1. hexagonal Mo1 N2 Ti1 [P63/mmc], neutral titanium on the molybdenum site (Ti_{Mo}), 32-atom cell, from the pure elements: LDA (remark: doubtful: it includes the strain energy of another functional's geometry) formation energy -2.42 eV